Calculated properties

- AlIn2GaAs4 (#111), -0.8% uniaxial strain along [001]: SevenNet-l3i5 (machine-learned potential) lowest optical phonon at the zone centre (negative if imaginary) 52.00 cm⁻¹
- B4PN3 (#215): r²SCAN calculated band gap 2.1 eV